DD-PBE0 on HSE06 geometries predicts that the Nb(Hf)-Sn(Hf) associate in monoclinic HfO2 (charge 0, spin 1/2, about C1 symmetry, nucleus: O with 3 Hf at 2.14 to 2.25 Å and 1 Sn at 2.21 Å, 4.0 Å from the atom with the most spin) has a ¹⁷O isotropic hyperfine coupling constant of -5.17 MHz, an anisotropic ¹⁷O hyperfine coupling constant b (A∥ = a + 2b) of -0.78 MHz, a ¹⁷O quadrupole coupling constant of -2.06 MHz and a Voronoi spin population of the atom of 0.005 electrons.
HSE predicts that Re on Al's site in alpha-Al2O3 [R-3c] (charge -1, spin 1/2, about C1 symmetry, nucleus: O with 3 Al at 1.81 to 1.93 Å and 1 Re at 2.09 Å, 2.09 Å from the atom with the most spin) has a ¹⁷O isotropic hyperfine coupling constant of -2.03 MHz, an anisotropic ¹⁷O hyperfine coupling constant b (A∥ = a + 2b) of -5.74 MHz, a ¹⁷O quadrupole coupling constant of 2.87 MHz, an asymmetry of the EFG tensor of 0.53, a Voronoi spin population of the atom of 0.049 electrons and a p contribution to the site's PAW-sphere spin magnetisation of 0.015 electrons.
PBEsol on HSE06 geometries predicts that the Pb(Zr) defect in monoclinic O2Zr (charge +1, spin 1/2, about C1 symmetry, nucleus: O with 1 Pb at 2.09 Å and 2 Zr at 2.09 to 2.14 Å, 2.73 Å from the atom with the most spin) has a ¹⁷O isotropic hyperfine coupling constant of -2.36 MHz, an anisotropic ¹⁷O hyperfine coupling constant b (A∥ = a + 2b) of -4.77 MHz, a ¹⁷O quadrupole coupling constant of -4.73 MHz and a Voronoi spin population of the atom of 0.028 electrons.